Computed values

Calculations on a neutral interstitial copper atom in NbWSi₃C₅ (P3m1, trigonal) (relative to the pure elements, supercell of 40 atoms) with GGA-PBEsol (remark: doubtful: the cells may differ in a second way, such as a distortion that only some of them made, so their differences needn't come from the stated change) yield an E_form of -0.04 eV. Calculations on a neutral indium vacancy in Hf₆In₂N (Fm3̄m, cubic) (relative to the pure elements, supercell of 36 atoms) with HSE06 hybrid DFT (remark: doubtful: it includes the strain energy of another functional's geometry) yield an E_form of 4.38 eV. Calculations on a neutral Zr vacancy (site 1 of 2) in Lu4Zr3O12 (P-1) (38-atom cell, from the pure elements) with HSE06 hybrid DFT (remark: doubtful: two programs disagree under PBEsol) yield an E_form of 17.02 eV. Calculations on a neutral Pd vacancy in Mg3Pd (P63cm) (24-atom cell, Mg-rich) with r2SCAN meta-GGA yield an E_form of 0.73 eV.